DFT results

HSE06 gives rhombohedral BaCuAl2 [R-3m, rhombohedral] (cell parameters taken from BaPtAl2) a density of states within about 0.2 eV of the Fermi level of 0.641 states/eV per atom and a mean Fermi velocity of 4.751 10⁵ m/s. SCAN predicts that Ti2Ag [I4/mmm] has a density of states within about 0.2 eV of the Fermi level of 0.497 states/eV per atom and a mean Fermi velocity of 4.034 10⁵ m/s.